Computed values

compound & system & theory & remark & result \\
\hline
clean (110) surface of tungsten & reaction Mo(MeCp)(CO)2(NO) → Mo(MeCp)(CO)(NO)* + CO* (Mo(MeCp)(CO)2(NO) = dicarbonyl(methylcyclopentadienyl)(nitrosyl)molybdenum) at a full inhibitor layer of butanethiol (bound by BuSH → C4H9S* + ½ H2; 6.1 per nm²), in-plane cell area 1.48 nm², pressure of the gas 10 Pa & transition-state theory on optB88-vdW//r2SCAN+rVV10 & not checked against measurements; from a constrained structure, not a true saddle; the inhibitors move aside, over an unknown barrier; the top may be a constrained point on the way into the layer; with estimated vibrations & log10 of the first-order rate constant for reaction of the adsorbed species, in s⁻¹, at 250 °C -41.8 \\
clean (111) surface of copper & reaction [C4H7O2]* + Hf(NMe2)4 → NMe2* + [C4H7O2]Hf(NMe2)3* (Hf(NMe2)4 = tetrakis(dimethylamido)hafnium) at a full inhibitor layer of butanoic acid (bound by nPrCOOH → C4H7O2* + ½ H2; 6.1 per nm²), less one molecule per cell,, in-plane cell area 1.48 nm², pressure of the gas 10 Pa & transition-state theory on rev-vdW-DF2//r2SCAN+rVV10 & not checked against measurements; with estimated vibrations & log10 of the first-order rate constant for reaction of the adsorbed species, in s⁻¹, at 250 °C -17.6 \\
non-crystalline Si$_3$N$_4$ with 4.3 surface NH$_2$ and 4.3 surface NH per square nanometer & reaction Mo(CO)6 → Mo(CO)5* + CO at a full inhibitor layer of octylphosphonic acid (bound by OctPO3H2 + NH2* → PC8H18O3* + NH3; 4.3 per nm²), less one molecule per cell,, in-plane cell area 1.16 nm², pressure of the gas 10 Pa & transition-state theory on optB88-vdW//r2SCAN+rVV10 & not checked against measurements; a structure isn't fully relaxed; from a constrained structure, not a true saddle; its edge-sharing tetrahedra may be unusually reactive; one patch of a glass that a learned potential made; the reference layer relaxed to a lower form; the slab has a lower form; with estimated vibrations & log10 of the first-order rate constant for reaction of the adsorbed species, in s⁻¹, at 250 °C -45.8 \\
amorphous MoO3 with 4.1 OH per nm² (a model of molybdenum's native oxide) & reaction [C2H3O2]* + MoCl5 → Cl* + [C2H3O2]MoCl4* at a full inhibitor layer of acetic acid (bound by AcOH + OH* → C2H3O2* + H2O; 4.1 per nm²), less one molecule per cell,, 1.46 nm² cell, gas at 10 Pa & transition-state theory on HSE06-D3(BJ)//r2SCAN+rVV10 & not checked against measurements; an unconfirmed saddle; one patch of a glass that a learned potential made; the reference layer relaxed to a lower form; with estimated vibrations & log10 of the first-order rate constant for reaction of the adsorbed species, in s⁻¹, at 400 °C 4.7 \\
amorphous SiO$_2$ surface bearing 4.1 OH groups per nm² & reaction O-[C3H9Si]* + Cu(dmap)2 → O-Cu(dmap)* + [C3H9Si]dmap (Cu(dmap)2 = bis(1-dimethylamino-2-propoxo)copper) at a full inhibitor layer of (dimethylamino)trimethylsilane (bound by SiMe3(NMe2) + H* → SiC3H9* + C2H7N; 2.8 per nm²), in-plane cell area 1.45 nm², pressure of the gas 10 Pa & transition-state theory on rev-vdW-DF2//r2SCAN+rVV10 & not checked against measurements; an unconfirmed saddle; crowded by its periodic images; one patch of a glass that a learned potential made; the slab has a lower form; with estimated vibrations & log10 of the first-order rate constant for reaction of the adsorbed species, in s⁻¹, at 250 °C -14.8 \\
amorphous HfO2 with 6.7 OH per nm² & reaction [C6H5N]H* + ZrCp(NMe2)3 → [C6H5N]Zr(C5H5)(NMe2)2* + HNMe2 (ZrCp(NMe2)3 = (cyclopentadienyl)tris(dimethylamido)zirconium) at a full inhibitor layer of aniline (bound by aniline + OH* → C6H6N* + H2O; 4.2 per nm²), 1.19 nm² cell, gas at 10 Pa & transition-state theory on HSE06-D3(BJ)//r2SCAN+rVV10 & not checked against measurements; from a constrained structure, not a true saddle; one patch of a glass that a learned potential made; with estimated vibrations & log10 of the first-order rate constant for reaction of the adsorbed species, in s⁻¹, at 250 °C -25.8 \\
amorphous Al$_2$O$_3$ surface bearing 7.2 OH groups per nm² & reaction Ru(acac)2(CO)2 → Ru(acac)2(CO)* + CO (Ru(acac)2(CO)2 = bis(acetylacetonato)dicarbonylruthenium), in-plane cell area 2.22 nm², pressure of the gas 10 Pa & transition-state theory on HSE06-D3(BJ)//r2SCAN+rVV10 & r2SCAN+rVV10 missed its lab check on sticking probabilities; a higher saddle may lie on the way; an unconfirmed saddle; an upper limit; one patch of a glass that a learned potential made; the slab has a lower form; with estimated vibrations & log10 of the first-order rate constant for reaction of the adsorbed species, in s⁻¹, at 250 °C -4.5 \\
bare Ru(0001) & reaction HfCp2Cl2 → Hf(C5H5)2Cl* + Cl* (HfCp2Cl2 = dichlorobis(cyclopentadienyl)hafnium) at a full inhibitor layer of acetylacetone (enol) (bound by Hacac → C5H7O2* + ½ H2; 2.5 per nm²), 1.57 nm² cell, gas at 10 Pa & transition-state theory on rev-vdW-DF2//r2SCAN+rVV10 & not checked against measurements; from a constrained structure, not a true saddle; the inhibitors move aside, over an unknown barrier; the top may be a constrained point on the way into the layer; with estimated vibrations & log10 of the first-order rate constant for reaction of the adsorbed species, in s⁻¹, at 250 °C 3.4 \\
amorphous WO3 with 4.1 OH per nm² (a model of tungsten's native oxide), carrying the product of O-H* + RuCp2 → O-Ru(C5H5)* + CpH & reaction Ru(C5H5)* + H2 → RuH(C5H5)* + H* (with that H on an atom that held the fragment), in-plane cell area 1.46 nm², pressure of the gas 10 Pa & transition-state theory on HSE06-D3(BJ)//r2SCAN+rVV10 & not checked against measurements; one patch of a glass that a learned potential made; the path was followed in a higher electronic state; the precursor's own reaction is doubtful & log10 of the first-order rate constant for reaction of the adsorbed species, in s⁻¹, at 250 °C -0.2 \\
clean TiN(100) & reaction [C5H7O2]* + Mo(cht)(CO)3 → [C5H7O2]Mo(cht)(CO)2* + CO (Mo(cht)(CO)3 = tricarbonyl(cycloheptatriene)molybdenum) at a full inhibitor layer of acetylacetone (enol) (bound by Hacac → C5H7O2* + ½ H2; 3.4 per nm²), in-plane cell area 1.78 nm², pressure of the gas 10 Pa & transition-state theory on rev-vdW-DF2//r2SCAN+rVV10 & not checked against measurements; from a constrained structure, not a true saddle; its electronic state is in doubt; with estimated vibrations & log10 of the first-order rate constant for reaction of the adsorbed species, in s⁻¹, at 250 °C -41.1 \\
(0001) facet of wurtzite-type ZnO bearing 5.6 bridging hydroxyl (OH) groups per square nanometer & reaction [C6H6N]* + HfCl4 → Cl* + [C6H6N]HfCl3 at a full inhibitor layer of aniline (bound by aniline + OH* → C6H6N* + H2O; 4.9 per nm²), less one molecule per cell,, in-plane cell area 1.44 nm², pressure of the gas 10 Pa & transition-state theory on optB88-vdW//r2SCAN+rVV10 & not checked against measurements; from a constrained structure, not a true saddle; the constraint may raise the top; the polar slab has an unscreened field; with estimated vibrations & log10 of the first-order rate constant for reaction of the adsorbed species, in s⁻¹, at 250 °C -0.9 \\
Si(100)-2×1 fully covered by H–Si–Si–NH$_2$ dimers with the same orientation along the row & reaction Si-H* + MoOCl4 → Si-MoOCl3* + HCl, in-plane cell area 1.18 nm², pressure of the gas 10 Pa & transition-state theory on rev-vdW-DF2//r2SCAN+rVV10 & this method missed its lab check on sticking probabilities; an electron probably moves on adsorption; with estimated vibrations & log10 of the first-order rate constant for reaction of the adsorbed species, in s⁻¹, at 250 °C 2.7 \\